First-principles data

r2SCAN+rVV10 predicts that the reaction RuO4 → RuO3* + O* on bare (100) face of copper (1.01 nm² supercell) has a qB(reacting Cu, TS) from Bader charge analysis of 0.14 e, a qB(reacting Ru, TS) from Bader charge analysis of 1.55 e and a qB(reacting O, TS) from Bader charge analysis of -1.06 e.